Within r²SCAN, Pt4Cd3Al [#139] is found to have an elastic constant C33 of 233.4 GPa, an elastic constant C44 of 66.30 GPa, a Poisson's ratio (Hill average) of 0.344, a longitudinal speed of sound in a polycrystal of 4.122 km/s, a transverse speed of sound in a polycrystal of 2.013 km/s and an elastic Debye temperature of 265.1 K.
CaNi3Si2 [#191] was studied in BLYP, where its elastic constant C33 equals 262.3 GPa, its elastic constant C44 equals 70.04 GPa, its Poisson's ratio (Hill average) equals 0.277, its longitudinal speed of sound in a polycrystal equals 6.277 km/s, its transverse speed of sound in a polycrystal equals 3.487 km/s and its elastic Debye temperature equals 470.8 K.
Within GGA-PBEsol, RbMgNaTe2 [#119] is found to have an elastic constant C33 of 28.41 GPa, an elastic constant C44 of 3.58 GPa, a Poisson's ratio (Hill average) of 0.313, a longitudinal speed of sound in a polycrystal of 2.675 km/s, a transverse speed of sound in a polycrystal of 1.395 km/s and an elastic Debye temperature of 143.5 K.
Within HSE, Sc2AlCo3 [R-3m] (remark: doubtful: it relaxed to a cell whose proportions differ from the given one's by over 8%) is found to have an elastic constant C33 of 254.6 GPa, an elastic constant C44 of 30.08 GPa, a Poisson's ratio (Hill average) of 0.355, a longitudinal speed of sound in a polycrystal of 5.893 km/s, a transverse speed of sound in a polycrystal of 2.796 km/s and an elastic Debye temperature of 389.7 K.
PbBi2O6 [#162] was studied in GGA-PBEsol, where its elastic constant C33 equals 79.33 GPa, its elastic constant C44 equals 37.34 GPa, its Poisson's ratio (Hill average) equals 0.314, its longitudinal speed of sound in a polycrystal equals 3.971 km/s, its transverse speed of sound in a polycrystal equals 2.069 km/s and its elastic Debye temperature equals 273.9 K.
FrKNaSb [#164] (on the lattice of FrRbNaSb) was studied in HSE, where its elastic constant C33 equals 2.93 GPa, its elastic constant C44 equals 5.82 GPa, its Poisson's ratio (Hill average) equals 0.176, its longitudinal speed of sound in a polycrystal equals 1.828 km/s, its transverse speed of sound in a polycrystal equals 1.146 km/s and its elastic Debye temperature equals 104.9 K.
Within HSE, Fr2NiH4 [#139] (on the lattice of Fr2PtH4) is found to have an elastic constant C33 of 22.47 GPa, an elastic constant C44 of 3.79 GPa, a Poisson's ratio (Hill average) of 0.290, a longitudinal speed of sound in a polycrystal of 1.823 km/s, a transverse speed of sound in a polycrystal of 0.991 km/s and an elastic Debye temperature of 111.1 K.
Within GGA-PBEsol, ordered Mo3Sn0.5Si0.5 [#123] is found to have an elastic constant C33 of 304.9 GPa, an elastic constant C44 of 97.13 GPa, a Poisson's ratio (Hill average) of 0.388, a longitudinal speed of sound in a polycrystal of 5.712 km/s, a transverse speed of sound in a polycrystal of 2.448 km/s and an elastic Debye temperature of 331.0 K.
Ba2IrO4 [I4/mmm] (on the lattice of Sr2IrO4) was studied in GGA-PBEsol, where its elastic constant C33 equals 406.1 GPa, its elastic constant C44 equals 30.76 GPa, its Poisson's ratio (Hill average) equals 0.364, its longitudinal speed of sound in a polycrystal equals 5.651 km/s, its transverse speed of sound in a polycrystal equals 2.610 km/s and its elastic Debye temperature equals 366.9 K.
Ba4Pd4Li3CdZn4 [#160] was studied in r²SCAN, where its elastic constant C33 equals 47.63 GPa, its elastic constant C44 equals 9.89 GPa, its Poisson's ratio (Hill average) equals 0.345, its longitudinal speed of sound in a polycrystal equals 3.188 km/s, its transverse speed of sound in a polycrystal equals 1.552 km/s and its elastic Debye temperature equals 177.5 K.
Within GGA-PBEsol, Zr2Si [#129] is found to have an elastic constant C33 of 296.3 GPa, an elastic constant C44 of 75.86 GPa, a Poisson's ratio (Hill average) of 0.278, a longitudinal speed of sound in a polycrystal of 5.975 km/s, a transverse speed of sound in a polycrystal of 3.313 km/s and an elastic Debye temperature of 411.9 K.
SrTlO6Br [#149] (on the lattice of SrTlO6I) was studied in HSE, where its elastic constant C33 equals 77.41 GPa, its elastic constant C44 equals 24.23 GPa, its Poisson's ratio (Hill average) equals 0.293, its longitudinal speed of sound in a polycrystal equals 4.400 km/s, its transverse speed of sound in a polycrystal equals 2.379 km/s and its elastic Debye temperature equals 318.5 K.